{"compound": "Mg₃MnTe₄", "space_group": "P-4m2", "method": "DFT (LDA)", "maximum local spin moment [Bohr magnetons]": 4.422}
{"compound": "TaNbN₂", "space_group": "Pmm2", "system": "neutral Nb vacancy (VNb) (site 1 of 2), 24-atom cell", "method": "DFT-PBEsol", "avg. 1NN radial relaxation around the defect (+ outward, − inward) [Å]": 0.078, "maximum host-atom displacement [Å]": 0.110}